DFT results

r2SCAN meta-GGA predicts that the (110) surface of PtAuAg2 in Pmm2, #25 (6.9 Å thick) (remark: doubtful: the k-mesh, or the interpolation on it, may be too coarse) has a work function of 4.91 eV.